ωB97X-D3(BJ) predicts that the ligand redistribution ZrF4(g) + BCl3(g) → ZrClF3(g) + BCl2F(g) has a bond length r(Zr–F) (reactant 1, reacting bond) of 1.90 angstrom, a Mayer bond order of the first reactant's reacting zirconium–fluorine bond of 0.92, a Hirshfeld partial charge on the Zr atom of the first reactant of 1.06 e, a length of the boron–chlorine bond that reacts in the second reactant of 1.74 angstrom, a Mayer bond index for the B-Cl bond that reacts in the second reactant of 1.33 and a Hirshfeld charge of the boron atom in the second reactant of 0.16 e.